Computed values

free-standing (110) slab of monoclinic (P21/c) Hf₀.₅Zr₀.₅O₂ with 8 cation layers, alternating Hf and Zr planes, 1 O replaced by NH per 38 Å² cell on each surface by r2SCAN+rVV10 (remark: not checked against measurements) => specific surface energy (mean of both faces, relative to the crystal and free NH3 and H2O at 0 K) 2.3 J/m^2, E_rel w.r.t. bulk monoclinic P21/c, NH₃(g) and H₂O(g) at 0 K 684.9 meV per cation, parent bulk phase energy with the monoclinic (P21/c) bulk set to zero 0.4 meV per cation, surface functionalization energy per O replaced by NH (from the bare film, reactant NH₃, byproduct H₂O, negative if downhill) 1.174 eV